At the r²SCAN level, NbIrSi (F-43m) shows a formation energy of -0.9 eV/atom.
According to r²SCAN, Ag4InBi (F-43m) has a density of 9.995 g/cm³, a mean distance to the nearest neighbour of 2.967 Å, a lattice constant a of 7.947 Å and a mean distance from In to its 16 nearest neighbours of 3.331 Å.
According to MGGAC, Ti2SiGe (Pmc21) (1 + 1 superlattice) has a theoretical band gap of 0.0 eV.
According to BLYP, TiCrAu10 (Pmmm) (1 + 1 superlattice) (remark: doubtful: it includes the strain energy of another functional's geometry) has a formation energy of 0.0 eV/atom.